Ca3ZrTi2B6O18 in P-3 was studied in r2SCAN, where its density equals 3.40 g/cm³, its energy above competing phases equals 11 meV/atom and its cohesive energy equals 6.74 eV/atom.
Sc11Ge10 (scandium germanide) in I4/mmm was studied in r2SCAN, where its calculated band gap equals 0.00 eV.